Calculated properties

- Hf(N(CH3)2)3 adsorbed on Si-terminated HfSi(210) (axes b < c < a): rev-vdW-DF2 closest Hf(ads)–Si(surf) contact 2.70 Å, shortest bond from adsorbate Hf to surface Hf 3.33 Å, closest N(ads)–Hf(surf) contact 2.32 Å, Hf–C bond distance in the adsorbate 2.76 Å, longest Hf–N bond in the adsorbed species 2.23 Å, longest C–N bond in the adsorbed species 1.49 Å